We ran PET-OMAD-S+D3(BJ) (machine-learned potential) on In3GaP3As (Pm, No. 6) (-0.75% biaxial strain in the (001) plane) and found that its lowest zone-center optical phonon frequency (negative if imaginary) is 49.71 cm⁻¹. We ran r2SCAN+D3(BJ) on WTiS3Te (P3m1, No. 156) and found that its lowest zone-center optical phonon frequency (negative if imaginary) is 31.16 cm⁻¹. We ran PET-OMAD-S (machine-learned potential) on Hf2VIrO8 (Cmm2, No. 35) and found that its lowest zone-center optical phonon frequency (negative if imaginary) is -41.32 cm⁻¹. We ran DFT-PBEsol on Hg5Se3Te2 (R3m, No. 160) and found that its lowest zone-center optical phonon frequency (negative if imaginary) is 15.30 cm⁻¹. When ZnAl2SnAs4 (I-42m, No. 121) is calculated with DFT (LDA), the lowest zone-center optical phonon frequency (negative if imaginary) is 74.42 cm⁻¹. When CdZn3Se4 (R3m, No. 160) (+2.4% biaxial strain in the (11-20) plane, other dimensions held) is calculated with PET-OMAD-S (machine-learned potential), the lowest zone-center optical phonon frequency (negative if imaginary) is 36.04 cm⁻¹. When ScCuSnS3 (P2_1/m, No. 11) is calculated with DFT-PBEsol, the lowest zone-center optical phonon frequency (negative if imaginary) is 34.11 cm⁻¹. We ran DFT-r2SCAN on hexagonal Fe3Sn (+5.4% shear strain between [11-20] and [0001]) and found that its lowest zone-center optical phonon frequency (negative if imaginary) is 96.32 cm⁻¹. We ran DFT-r2SCAN on Ca4LaB3O10 (Cm, No. 8) (at 10 GPa) and found that its lowest zone-center optical phonon frequency (negative if imaginary) is 39.48 cm⁻¹, its ε∞ (isotropic average) is 3.130 and its direction-averaged n(0) is 1.769. When Zn2OCl2 (P-3m1, No. 164) is calculated with r2SCAN+D3(BJ), the lowest zone-center optical phonon frequency (negative if imaginary) is -54.14 cm⁻¹. We ran DFT-HSE06 on AgSn2Te3 (Immm, No. 71) (+3% uniaxial strain along [010]) and found that its lowest zone-center optical phonon frequency (negative if imaginary) is -44.75 cm⁻¹. We ran DFT-PBEsol on GaAl5Sb6 (C222, No. 21) and found that its lowest zone-center optical phonon frequency (negative if imaginary) is 55.71 cm⁻¹, its direction-averaged lattice contribution to the thermal conductivity at 300 K is 30.65 W m-1 K-1 and its average lattice thermal conductivity of the isotopically pure crystal at 300 K is 31.17 W m-1 K-1. When Li2HfCl6 (R-3) (-1% uniaxial strain along [11-20]) is calculated with r2SCAN+D3(BJ), the lowest zone-center optical phonon frequency (negative if imaginary) is 91.20 cm⁻¹. We ran DFT-r2SCAN on Ti3Sb (Pm-3n) and found that its lowest zone-center optical phonon frequency (negative if imaginary) is 98.83 cm⁻¹. We ran DFT-PBEsol on CaPdGa2Ge (I4mm, No. 107) and found that its lowest zone-center optical phonon frequency (negative if imaginary) is 94.32 cm⁻¹, its phonon resistivity ρph perpendicular to c at T = 300 K is 16.05 μΩ·cm, its phonon-limited electrical resistivity ρc at 300 K is 22.19 μΩ·cm, its electron-phonon coupling constant λ is 0.451 and its mean free path of electrons at 300 K is 7.915 nm. When Sr3Ca3SnS8 (R-3m, No. 166) (-3% uniaxial strain along [11-20]) is calculated with DFT-PBEsol, the lowest zone-center optical phonon frequency (negative if imaginary) is 67.96 cm⁻¹. When Hf2TaMo3 (P4mm, No. 99) is calculated with PET-OMat-S (machine-learned potential), the lowest zone-center optical phonon frequency (negative if imaginary) is 51.01 cm⁻¹. We ran DFT-PBEsol on Cu4ZrS4 (I-42m) (+1.6% biaxial strain in the (110) plane) and found that its lowest zone-center optical phonon frequency (negative if imaginary) is 61.21 cm⁻¹, its ε∞ (isotropic average) is 9.108 and its direction-averaged n(0) is 3.018. We ran DFT-PBEsol on ilmenite-type LiNbO3 (R-3, No. 148) (+1% biaxial strain in the (11-20) plane) and found that its lowest zone-center optical phonon frequency (negative if imaginary) is 164.7 cm⁻¹. When Ti2Ru4NiAl3 (P4mm, No. 99) is calculated with PET-OMat-S (machine-learned potential), the lowest zone-center optical phonon frequency (negative if imaginary) is 69.93 cm⁻¹. When TiHfPtSe6 (P312, No. 149) is calculated with vdW-DF2, the lowest zone-center optical phonon frequency (negative if imaginary) is -29.60 cm⁻¹. When Nb4InGa (C2/m, No. 12) is calculated with DFT-HSE06, the lowest zone-center optical phonon frequency (negative if imaginary) is 99.81 cm⁻¹. When Ba2Al3Ag (R-3m) is calculated with SevenNet-l3i5 (machine-learned potential), the lowest zone-center optical phonon frequency (negative if imaginary) is -47.78 cm⁻¹. We ran PET-OMat-S (machine-learned potential) on BeAl2SiP4 (I-42m, No. 121) and found that its lowest zone-center optical phonon frequency (negative if imaginary) is 165.4 cm⁻¹.